crystal	space group	case	method	remark	result
the gas-phase reaction CoBr3 → CoBr2 + Br	-	-	a collision-limit estimate on ωB97M(2)//PBE0-D3(BJ)	not checked against measurements	log10(k∞,max/s⁻¹) at 200 °C -0.7; log10(k∞,max/s⁻¹) at 300 °C 2.1; log10(k∞,max/s⁻¹) at 400 °C 4.2
Ti replacing In, plus added H, near the interface of an amorphous HfO2 layer on amorphous In2O3	-	at a depth of 3.0 Å in amorphous In2O3 from interface 1	TASK	one site in one model; shallow levels aren't counted	stable charge state at the VBM of amorphous In2O3 4 e; stable charge state with the Fermi level at the conduction band minimum of a-In2O3 2 e
adsorbed NH2 + adsorbed O → adsorbed NH + adsorbed OH on Si-terminated tetragonal MoSi2(112)	-	-	rev-vdW-DF2	this method missed its lab check; a much lower path may exist	activation barrier with respect to the separately adsorbed reactants 1.10 eV
SiO2 layer on the (1-100) surface of GaN	-	Ga atom (bonded to 4 N at 1.94 to 1.98 Å; 1.6 Å into the GaN from the interface) in a stack	HSE06 hybrid DFT	one small model of the interface	ground-state IAO charge of Ga 0.89 e
Ti-site-substituted CaTiO3 in the perovskite structure (5 Hf per 8 f.u.)	-	stress-free P1 structure, one SQS configuration	DD-PBE0 on r2SCAN+rVV10 geometries	not checked against measurements	calculated VBM–CBM gap 4.85 eV
α-Al2O3	R-3c, rhombohedral	oxygen divacancy, charge +1, spin 1/2, about Ci symmetry, nucleus: O with 4 Al at 1.84 to 1.98 Å, 1.84 Å from the atom with the most spin, mean of 2 alike	HSE06 hybrid DFT	-	isotropic ¹⁷O hyperfine constant A_iso -8.44 MHz; uniaxial hyperfine constant b of the oxygen-17 nucleus (A∥ = a + 2b) -2.01 MHz; oxygen-17 quadrupole coupling constant (QCC) 2.14 MHz; quadrupolar asymmetry parameter ηQ 0.67; net unpaired spin inside the atomic Voronoi polyhedron 0.015 electrons; PAW-sphere s spin population of the atom 0.001 electrons
the aqueous equilibrium [Hg(H2O)6]²⁺ + C2H4NO2⁻ ⇌ [Hg(C2H5NO2)(OH)]⁺ + 5 H2O	-	ligand, in any protonation state: glycinate	DLPNO-CCSD(T)/CBS//B3LYP-D4 plus ωB97M-V/SMD solvation with no outer waters	the same calculation in ωB97M-V/SMD missed its lab check; the method's mean absolute error on like measurements is 9.5 log units	common logarithm of the equilibrium binding constant at 25 °C 26.3
reaction SiCl3(OCH2CF3)(g) + e⁻ → SiCl3(g) + OCH2CF3⁻(g)	-	-	PBE0-D3(BJ)//ωB97X-D3(BJ)	not checked against measurements	thermochemical onset at 0 K 2.38 eV
the reaction CHNH* → HCN* + H* on Al-terminated Al3Ti(110)	-	-	optB88-vdW//rev-vdW-DF2	not checked against measurements	ΔE_rxn (species adsorbed separately) -0.10 eV
initially bare wurtzite ZnO(10-10), after adsorbing 6.0 HCl per nm²	-	removal of one surface atom as ZnCl2(g), 1.34 nm² cell	HSE06//r2SCAN+rVV10	not checked against measurements; an upper bound	removal energy of the most easily removed site found, with surface species providing any ligands 1.36 eV
GaSb-I	-	hydrogen interstitial, lowest-energy configuration for each charge state	r2SCAN meta-GGA	not checked against measurements	lowest diagonal component of the elastic dipole tensor in its principal axes, for charge state +1 and a Fermi level at the valence band edge (positive if it swells the crystal) 4.5 eV; middle eigenvalue of the elastic dipole tensor, charge state +1, EF at the valence band maximum (positive for lattice expansion) 4.5 eV; maximum eigenvalue of the elastic dipole tensor Pij for q = +1 and EF = E_VBM (positive = expansive) 6.9 eV
amorphous Ga-Zn oxide (Ga:Zn = 5:1)	-	Ga atom (with a share of the trapped electrons; neighbours O at 1.88, 1.93 and 1.94 Å; nearest metal Ga at 2.47 Å; 2.36 Å from the defect) at interstitial H (charge -1; as a hydroxyl; nearest metals Ga at 2.4 Å, Ga at 2.4 Å, Zn at 2.9 Å, Ga at 2.9 Å and Ga at 3.3 Å)	LAK ΔSCF on r2SCAN geometries	not checked against measurements; a learned potential made the glass; metals trap two of the electrons, and in HSE06 such forms are almost never as stable as charge +1; without the cell's charged background, about 0.2 eV higher per unit of positive charge	XPS chemical shift ΔEb of the Ga 2p level relative to its mean in the defect-free film -0.24 eV
h-BN	P6_3/mmc, hexagonal	fluorine interstitial, using elemental reference phases for the atomic chemical potentials	HSE06 hybrid DFT	a lower state may be missing; not checked against measurements	energy of defect formation with the Fermi level at the gap centre -1.26 eV; most stable charge state with the Fermi level at midgap -1 e; formation energy E_f of the defect with charge 0 for a Fermi level at the top of the valence band 0.64 eV; formation energy E_f of the defect with charge -1 for a Fermi level at the top of the valence band 1.50 eV
a-InGaZnO4 (low density, 5.53 g/cc)	-	O atom (of a hydroxyl; neighbours In at 2.20 Å (which has 4 O), In at 2.38 Å (6 O), In at 2.50 Å (5 O); H at 0.982 Å; 0.98 Å from the defect) at interstitial H (charge -1; as a hydroxyl; nearest metals Ga at 2.4 Å, In at 2.6 Å, In at 2.8 Å, Ga at 2.8 Å and In at 2.8 Å)	r2SCAN meta-GGA	such values missed their lab check; a learned potential made the glass; the structure isn't a minimum in HSE06; metals trap two of the electrons, and in HSE06 such forms are almost never as stable as charge +1; includes a lasting rearrangement of the glass	nuclear quadrupole coupling constant C_Q of ¹⁷O -5.00 MHz; ηQ 0.67
H-free amorphous silicon oxycarbide with 9 at.% C (Si42C10O64 model)	-	one triplet O2 molecule, most stable location in one simulation box, center-to-nearest-atom distance in undisturbed glass: 3.08 Å, shortest O···O contact: 3.02 Å	PBE0-D3(BJ) on r2SCAN+rVV10 geometries	not checked against measurements; the glass is a bond-switching model; the search can miss sites where the gas takes an electron or reacts	gas insertion energy E_ins (w.r.t. the free gas, negative for binding) -0.21 eV
ScAl7N8	Cm, monoclinic	silicon interstitial, alloy with an ordered atomic arrangement	r2SCAN with HSE06 band edges	a lower state may be missing; the guest may have taken a host atom's site; an unsure finite-size correction	zero-phonon line for hole capture in charge state +2 2.69 eV; relaxation energy for hole capture in charge state +2 1.88 eV
added Li atom in a-AlN	-	q = +1, mean over supercells	r2SCAN+rVV10 on r2SCAN geometries	not checked against measurements; a learned potential made the glass	effective migration barrier over 10 Å, measured from the lowest site 2.00 eV
reaction AlH2(acac)* → AlH(acac)* + H* on Al/Ir-terminated IrAl(110)	-	acac: acetylacetonate	RPBE//rev-vdW-DF2	this method puts whole depositions too far uphill; a bond is so stretched that an adsorbate may be little more than its pieces	ΔE_rxn (species adsorbed separately) -0.17 eV
HfO2 in space group Pca2₁ (No. 29)	-	(111) film, equibiaxial strain -3%, single domain, long axis labelled 1, polarization axis labelled 3 with its sense taken from the fluorite parent	DFT-LDA	not checked against measurements	piezoelectric tensor component e33 -2.23 C/m2; piezoelectric tensor component e31 -0.94 C/m2; piezoelectric tensor component e32 -1.60 C/m2; piezoelectric tensor component e15 -0.06 C/m2; piezoelectric tensor component e24 0.79 C/m2
the reaction HI* + O* → OH* + I* on Ru(0001) precovered with 11.8 O per nm²	-	1.02 nm² cell	harmonic transition-state theory on optB88-vdW//rev-vdW-DF2	the same calculation in rev-vdW-DF2 missed its lab check on clean surfaces' barriers	log10 k_fwd (s⁻¹ per site, unit coverages) at 200 °C 9.2; log10 k_fwd (s⁻¹ per site, unit coverages) at 300 °C 9.8; log10 k_fwd (s⁻¹ per site, unit coverages) at 400 °C 10.2; log10 of the reverse rate coefficient in s⁻¹ per surface site at 300 °C, for unit coverages of the reacting species 1.2
CH3N(C)CCHN(CH2)CH2 on Ni-terminated δ-Ni2Si(100), axes b < a < c	-	-	RPBE//rev-vdW-DF2	the same calculation in rev-vdW-DF2 missed its lab check	formation energy (gas-phase references: CH4, NH3, H2) 10.95 eV
gas-phase dissociation HfCl2(OEt)⁻ → HfCl(OEt) + Cl⁻	-	-	ωB97M-V//ωB97X-D3(BJ)	not checked against measurements; the spin-orbit correction may lower a closed shell slightly too much	dissociation energy D_0 2.38 eV
AlN(10-10) with 1 ML NH2 atop surface Al and 1 ML H atop surface N (one per site)	-	band of the symmetric C-H stretch of CH3 bonded to Si (3 modes per cell) at the reacting site after the step N-H* + SiMe3(NMe2) → N-SiMe3* + HNMe2, A_cell = 0.9 nm²	DFT (PBEsol)	not checked against measurements; the product may have lower forms; rough, from few k-points	IR intensity per cell summed over both in-plane directions 16 km/mol
anatase TiO2:Si (1 Si_Ti per 8 f.u.)	-	(101) film at -2% biaxial strain, space group Cm, the ideal anatase cell's axes, single domain at 0 K and fixed strain	r2SCAN+rVV10 with PBEsol's Born charges and ε∞	this method missed its lab check; r2SCAN+rVV10 missed a lab check of how strain shifts anatase's soft mode	field-induced polarization perpendicular to the film at 1 MV/cm, for the softer field polarity 3.83 μC cm⁻²; out-of-plane energy storage density at 1 MV/cm (softer polarity) 1.90 J/cm³
hafnon (HfSiO4)	-	silicon monovacancy, total spin moment of 1 μB in the -1 charge state and 2 μB in the -2 charge state, with a metastable structure in the -2 charge state	HISS	one charge is never the lowest (negative U); this method missed its lab check	charge-state transition level (2-/-) referenced to the VBM 6.88 eV; charge-state transition level (2-/-) under the CBM 1.33 eV
hexagonal GaN	-	gallium monovacancy complexed with a fluorine substitutional on nitrogen, charge +1, spin 1, about Cs symmetry, nucleus: Ga with 4 N at 1.87 to 1.98 Å, 4.68 Å from the atom with the most spin	r2SCAN on HSE06 geometries	the ground state is unsure	⁶⁹Ga quadrupole coupling constant -23.3 MHz; net unpaired spin inside the atomic Voronoi polyhedron 0.001 electrons
the reaction MoO(acac)2(OH)* → MoO(acac)2* + OH* on Mo(110)	-	acac: acetylacetonate	r2SCAN+rVV10//rev-vdW-DF2	this method puts whole depositions too far uphill	ΔE_rxn (species adsorbed separately) -0.68 eV
CH2NH* dissociation into CH2* and NH* on Ni(111)	-	-	optB88-vdW//rev-vdW-DF2	the same calculation in rev-vdW-DF2 missed its lab check	Ea from the adsorbed reactant 0.81 eV; Ea,app (from the gas-phase reactant) -0.43 eV
H2O* dissociation to OH* and H* on the Al/Ni-terminated NiAl(110) surface at a preadsorbed O coverage of 10.7 nm⁻²	-	lateral cell area: 0.94 nm²	RPBE//rev-vdW-DF2	not checked against measurements; the surface itself rearranges; an adsorbed state may be short-lived	ΔE_rxn (species adsorbed separately) -0.06 eV
an O vacancy with added 2 Cl near the interface of amorphous SiO2 on amorphous InGaZnO4	-	0.8 Å into the amorphous InGaZnO4 from interface 1	HISS	one site in one model; a lower structure may be missing; includes a wider rearrangement of the stack; not checked against measurements	total energy gain from adding 2 free Cl atoms, with the Fermi level in the middle of the gap of amorphous InGaZnO4 1.84 eV; binding energy of 2 Cl relative to free atoms (positive = bound), with the Fermi level at the conduction band minimum of amorphous InGaZnO4 5.39 eV
amorphous Si3N4 surface with 4.3 NH2 nm⁻² and 4.3 NH nm⁻²	-	3-hexyne adsorbed, slab cell with a surface area of 1.16 nm²	optB88-vdW//r2SCAN+rVV10	not checked against measurements; one patch of a glass that a learned potential made; the slab has a lower form	molecular adsorption energy (negative if bound) -0.89 eV
gas-phase negative ion formation via e⁻ + CHF2CF2CHF2 → CHF2CFCHF2⁻ + F	-	parent molecule: 1,1,2,2,3,3-hexafluoropropane	PBE0-D3(BJ)//ωB97X-D3(BJ)	not checked against measurements	thermochemical onset at 0 K 2.96 eV